First-principles data

compound; space group; case; method; remark; result
Na6MgS4 (sodium magnesium sulfide); P6_3mc, hexagonal; substitutional Al on the Mg site, in the growth that favours it most; r²SCAN with HSE06 band edges; -; "E_f(q = +1, E_F = E_VBM) -2.55 eV; E_f(q = 0, E_F = E_VBM) 0.94 eV"
Be2PN3; Cmc2_1, orthorhombic; substitutional Ga on the Be site, in the growth that favours it most; r²SCAN with HSE06 band edges; -; E_f(q = +1, E_F = E_VBM) -1.62 eV
Cu2HfTe3 (copper hafnium telluride); C2/m, monoclinic; (20-1) facet, top layer Te, then Te and Hf, from the bulk band edges; r2SCAN; -; electron affinity (EA) 4.28 eV
m-hafnium oxide; -; pair made of substitutional Si on the Hf site and interstitial H; HSE06; shallow levels aren't counted; "highest thermodynamically stable charge state 1 e; min. stable charge state -1 e"
β-zirconium nitride bromide; -; Br interstitial; HSE06; -; "(+/-) CTL above the VBM 1.77 eV; (+/-) CTL below the CBM 0.59 eV"
Mg2CdS3 (magnesium cadmium sulfide); Fdd2, orthorhombic; antisite Cd on the S sublattice, site 16b at 0.0 0.25 0.37; r²SCAN with HSE06 band edges; further charges may be stable; luminescence band width at 300 K for capture of a hole by the defect with charge +1 0.48 eV
(110)-oriented cubic barium chloride surface; Fm-3m, cubic; top layer BaCl2, then BaCl2; r²SCAN+rVV10; -; "out-of-plane displacement of outer barium atoms (positive away from the slab centre) -0.20 Å; out-of-plane displacement of outer chlorine atoms (positive away from the slab centre) 0.04 Å"
CuAu-ordered Ga2SbAs; P-4m2; O on As's site, in the growth that favours it most; r²SCAN+rVV10 with HSE06 band edges; further charges may be stable; "E_f(q = +1, E_F = E_VBM) 2.52 eV; E_f(q = 0, E_F = E_VBM) 2.78 eV; E_f(q = -1, E_F = E_VBM) 2.89 eV; E_f(q = -2, E_F = E_VBM) 4.07 eV"
BaIn2Se4 (barium indium selenide); Fddd, orthorhombic; (010) facet, top layer Se, then 2 Ba, from the bulk band edges; HSE06; -; electron affinity (EA) 2.72 eV
Te3SeO8; P-1, triclinic; Te vacancy, site 2i at 0.0 0.26 0.43, in the growth that favours it most; r²SCAN+rVV10 with HSE06 band edges; From another starting structure this defect rearranged the whole cell, so a lower form exists, its energies are upper limits, and its levels may be wrong; "E_f(q = +2, E_F = E_VBM) 2.93 eV; E_f(q = 0, E_F = E_VBM) 4.93 eV; E_f(q = -2, E_F = E_VBM) 7.07 eV; E_f(q = -4, E_F = E_VBM) 9.87 eV"
(101)-oriented BiCa4NTe surface; Cmcm, orthorhombic; top layer BiCa4NTe, then BiCa4NTe, from the bulk band edges; HSE06; -; valence band maximum below the vacuum level 3.74 eV
Zr3Cu4Si4 (zirconium copper silicide); Immm, orthorhombic; neutral Si vacancy, site 4i at 0 0 0.22, Si-rich; r2SCAN; -; defect formation energy 2.31 eV
BaCa3Br8 (barium calcium bromide); R-3m, rhombohedral; -; HSE06; -; computed 1L band gap 6.17 eV
gallium iodate (Ga(IO3)3); P6_3, hexagonal; interstitial Li, in equilibrium with the phases into which the crystal would decompose; r²SCAN with HSE06 band edges; further charges may be stable; defect formation energy E^f for a mid-gap Fermi level 0.06 eV
CoNi3Si8 (cobalt nickel silicide); Pm-3m, cubic; (111) facet, top layer 4 Si, then CoNi3; r2SCAN; -; mean of the two principal surface stresses (tension positive) 1.4 N/m
(001)-oriented Bi2TmO4Br surface; P4/mmm, tetragonal; top layer half a layer of Br, then Bi, from the bulk band edges; HSE06; 4f levels left out; electron affinity (EA) 4.97 eV
strontium orthogermanate (Sr2GeO4); Fddd, orthorhombic; Ge interstitial; HSE06; further charges may be stable; "(4+/2+) CTL above the VBM 1.52 eV; (4+/2+) CTL below the CBM 3.71 eV; (2+/0) CTL above the VBM 3.25 eV; (2+/0) CTL below the CBM 1.98 eV"
TlBiTe2; R-3m; (10-14) surface, ending in Te over TlBi; r²SCAN+rVV10; -; mean of the two principal surface stresses (tension positive) 0.0 N/m
Sn0.75Y0.25MgCu4; F-43m, cubic; random mixed crystal; r2SCAN; -; "mean separation between nearest-neighbor yttrium and magnesium atoms 3.14 Å; mean separation between nearest-neighbor yttrium and copper atoms 2.94 Å; mean separation between nearest-neighbor tin and magnesium atoms 3.02 Å; mean separation between nearest-neighbor tin and copper atoms 2.92 Å"
Zn2SnO4; P4122; Sn vacancy, in the growth that favours it most; r²SCAN with HSE06 band edges; further charges may be stable; defect formation energy E^f for a mid-gap Fermi level 6.27 eV
Sc6FeAs2 (scandium iron arsenide); P-62m, hexagonal; (0001) facet, top layer Sc3As2, then Sc3Fe; r2SCAN; -; WF 3.16 eV
HgCuAgGeS4; I-4, tetragonal; substitutional vanadium on the Cu site, in the growth that favours it most; r²SCAN with HSE06 band edges; further charges may be stable; "E_f(q = +2, E_F = E_VBM) -0.03 eV; E_f(q = +1, E_F = E_VBM) 0.81 eV"
(001)-oriented CuAu-type PtNi surface; -; top layer half a layer of Ni, then Pt; r2SCAN; -; out-of-plane displacement of outer nickel atoms (positive away from the slab centre) -0.21 Å
(001)-oriented beta-FeTiH surface; Pmma, orthorhombic; top layer Ti, then Fe; r2SCAN; -; WF 4.43 eV